Task: estimate the DFT (r2SCAN) result for the (11-20) surface of CuPt-ordered Ga2PAs (R3m) (7.8 Å film) (remark: doubtful: it includes the strain energy of another functional's geometry).
Answer: surface energy 0.79 J/m²

Q: What does DFT (PBEsol) give for the (112̄0) face of CoPd (P6̄m2, hexagonal) (slab thickness = 8.0 Å)?
A: The surface energy is 2.08 J/m².

Task: estimate the MACE-MPA-0 (machine-learned potential) result for the (101) face of α-cristobalite silica (slab thickness = 8.0 Å).
Answer: surface energy 1.11 J/m²
As measured, SiO2 (amorphous, fused silica) has a mean surface energy of 0.3 J/m² (approximate, solid-vapour).

Task: estimate the DFT (PBEsol) result for the (010) surface of Ge4S2SeTe (Cm) (5.9 Å film).
Answer: surface energy 0.41 J/m²

Task: estimate the MACE-MPA-0 (machine-learned potential) result for the (100) face of AsInLaZn₂ (P4/nmm, tetragonal) (slab thickness = 7.1 Å).
Answer: surface energy 0.53 J/m²

Q: What does DFT (PBE) give for the (112̄0) face of hexagonal close-packed yttrium (slab thickness = 9.0 Å) (remark: doubtful: it includes the strain energy of another functional's geometry)?
A: The surface energy is 1.01 J/m².

Q: What does DFT (PBE) give for the (100) surface of FeCoB2 (Pmn21) (4.5 Å film)?
A: The surface energy is 3.02 J/m².

Task: estimate the DFT (PBEsol) result for the (112̄0) face of B₂NP (R3m, rhombohedral) (slab thickness = 13.0 Å).
Answer: surface energy 0.54 J/m²

Task: estimate the PET-OMAD-S (machine-learned potential) result for the (112̄0) face of CGe₅Si₂ (P3m1, trigonal) (slab thickness = 7.5 Å) (remark: doubtful: the cells may differ in a second way, such as a distortion that only some of them made, so their differences needn't come from the stated change).
Answer: surface energy 0.59 J/m²

Task: estimate the DFT (PBE) result for the (001) face of N₅NbTi₄ (Immm, orthorhombic) (slab thickness = 7.6 Å).
Answer: surface energy 2.62 J/m²

Q: What does DFT (r2SCAN) give for the (100) face of ordered Cd₀.₂Hg₀.₈S (Imm2, orthorhombic) (slab thickness = 4.2 Å)?
A: The surface energy is 0.23 J/m².

Task: estimate the rev-vdW-DF2 result for the (112̄0) face of molybdenum phosphide (P6̄m2, hexagonal) (slab thickness = 4.9 Å) (remark: doubtful: it includes the strain energy of another functional's geometry).
Answer: surface energy 2.53 J/m²